{"formula": "amorphous HfO2 with 6.7 OH per nm²", "case": "reaction [C6H6N]* + GaCl3 → Cl* + [C6H6N]GaCl2 at a full inhibitor layer of aniline (bound by aniline + OH* → C6H6N* + H2O; 4.2 per nm²), less one molecule per cell,, 1.19 nm² cell, gas at 10 Pa", "xc": "transition-state theory on optB88-vdW//r²SCAN+rVV10", "remark": "not checked against measurements; from a constrained structure, not a true saddle; in the adsorbed product the ligand only bridges to the surface; one patch of a glass that a learned potential made; with estimated vibrations", "log10 of the net rate per site in s⁻¹, ignoring competing reactions (150 °C)": 3.4, "log10 of the net rate per site in s⁻¹, ignoring competing reactions (250 °C)": 4.0, "log10 of the net rate per site in s⁻¹, ignoring competing reactions (350 °C)": 3.9}